First-principles data

When ErScO2Te (space group P21/m) is calculated with HSE06 (remark: 4f levels left out), the computed band gap is 2.09 eV. We ran r2SCAN+rVV10 shifted to the HSE06 gap on C12H11BrN2O (space group #2) and found that its refractive index at 589 nm (at 42° from c) is 1.55, its refractive index at 589 nm (at 38° from a) is 1.88 and its refractive index at 589 nm (at 49° from c) is 2.61.